Computed values

With r2SCAN meta-GGA, we obtain for Ba2Ag5Au12 in R-3m an E_f of -0.31 eV atom⁻¹.

With r2SCAN meta-GGA, we obtain for Al2Sr3Ge2 in Immm an average QTAIM charge of Sr of 1.33 e, an average QTAIM charge of Al of 0.31 e and an average QTAIM charge of Ge of -2.30 e.